Simulation summary

At the r²SCAN+rVV10 level, Ca2Zn2Sb3 in C2/m shows a volume per atom of 26.0 Å³ per atom.